DFT results

We ran hybrid DFT (HSE06) on the (100) face of ramsdellite titanium dioxide (d_slab = 14.1 Å) and found that its calculated direct gap Eg,dir is 4.427 eV. When bulk TiO2 (anatase, I41/amd) is measured, the smallest direct gap is 3.5 eV.

When V_Cd (q = 0) (site 3 of 5) in ordered CdS0.2Te0.8 (Cm) (30-atom simulation cell) is calculated with DFT-PBEsol (remark: doubtful), the total magnetic moment per cell is 0.113 μ_B and the largest local magnetic moment (spin contribution) is 0.019 μ_B.

We ran DFT-PBEsol on the (11-20) surface of NiF3 (R-3) (7.2 Å film) and found that its average nearest-neighbor distance is 1.797 Å, its film thickness measured between the outermost atomic centers is 6.945 Å and its minimum interatomic distance is 1.721 Å.

We ran DFT (r2SCAN) on Bi substituting for As in CdAs2 (I4122) (1 in 16) and found that its energy of substitution is 0.50 eV.

When Sc2InGa4AlAs8 (Pm) is calculated with DFT (r2SCAN), the hole effective mass mh* harmonically averaged over directions is 0.263 m₀ and the mixing energy relative to In3Ga4AlAs8 and Sc3Ga4AlAs8 in the Pm structure is 6.747 meV atom⁻¹.

We ran hybrid DFT (HSE06) on ordered Sn0.125Ge0.125Si0.75 (P3m1) and found that its calculated widest band gap in the vicinity of the Fermi level is 0.437 eV and its calculated energy of the lowest unoccupied state relative to the highest occupied state is 0.437 eV.

We ran hybrid DFT (HSE06) on Ar_i (q = 0) in SrPtPoO6 (P312) (27-atom host supercell, chemical potentials taken from the elemental phases) and found that its formation energy is 2.82 eV.

When the (010) face of KNaTl2O2 (Cm) (d_slab = 7.1 Å) is calculated with SOGGA, the electron affinity χ is 2.19 eV.